Simulation summary

- NaPd3Si2 (Imm2), neutral Na vacancy (site 1 of 2), 36-atom cell: r2SCAN+SOC average DOS within approximately ±0.4 eV of the Fermi level 0.231 states/eV per atom
- AgAsCaO4 (100) surface (I-4, no. 82), 5.6 Å film: r2SCAN IP 6.58 eV
- AsPdSr (11-20) surface (P63/mmc, no. 194), 4.2 Å film: HISS (remark: doubtful) calculated band gap Eg 0.22 eV
- Pb3SeTe2 (P4/nmm, no. 129): r2SCAN+rVV10 (remark: doubtful: it includes the strain energy of another functional's geometry) heat of formation -0.55 eV per atom
- Au3Ca2Sn2 (C2/m, no. 12): PBEsol average DOS within approximately ±0.4 eV of the Fermi level 0.323 states/eV per atom
- Ta3V3Rh2 (R32), neutral Ta-on-Rh antisite, 32-atom cell, from the pure elements: PET-MAD-S 1.6 (machine-learned potential) formation enthalpy 1.46 eV
- AgPt6Zr (P4/mmm, no. 123), neutral vacant platinum site (VPt) (next to 4 Ag and 8 Pt), 32-atom cell, from the pure elements: HSE06 (remark: doubtful: it includes the strain energy of another functional's geometry) formation enthalpy 1.59 eV
- PdSe6WZr, antimony at the selenium position (SbSe) (site 4 of 6) in a sheet, 1 in 18: r2SCAN substitution energy E_sub 0.61 eV
- GeSnSr (P3m1, no. 156), bismuth at the tin position (BiSn), 1 in 9: GAM (remark: doubtful) substitution energy E_sub 0.33 eV
- CaYS2 (P4/mmm), (110) surface, 8.3 Å film: PBEsol surface energy σ 0.58 J/m2
- AsCeORu (P4/nmm, no. 129): PBEsol spin polarisation near the Fermi level 65.17 %, largest on-site spin moment 0.508 μB
- As2In4NP (Pmm2, no. 25): WC (remark: doubtful: it includes the strain energy of another functional's geometry) heat of formation -0.05 eV per atom
- Co7Cu3 (P-6m2, no. 187): EAM (force field) elastic stiffness c44 55.18 GPa, Voigt-Reuss-Hill Poisson ratio ν_VRH 0.324
- Ba3LaAu4 (P4/mmm), neutral Au-on-La antisite, 32-atom cell: MS1 average DOS within approximately ±0.4 eV of the Fermi level 0.718 states/eV per atom
- Al2CaSe4 (I422, no. 97): HISS calculated smallest valence-to-conduction band gap at the same k-point 4.324 eV
- In2AlP2As (Cm): r2SCAN calculated largest spacing between adjacent energy levels near the Fermi level 1.433 eV, calculated energy of the lowest unoccupied state relative to the highest occupied state 1.433 eV